optB88-vdW//rev-vdW-DF2 gives the reaction 3 Mo(N(CH3)2)4(g) + SiH3CH3(g) → Mo3Si(s) + 12 CH3NCH2(g) + 7 H2(g) + CH4(g) (remark: this method missed its lab check, putting depositions too far uphill) a ZPE-uncorrected reaction energy (electronic energies only) of 8.66 eV, a reaction free energy at 200 °C with each gas at 1 bar of -4.29 eV, a reaction free energy at 300 °C with each gas at 1 bar of -6.57 eV and a reaction free energy at 400 °C with each gas at 1 bar of -8.87 eV.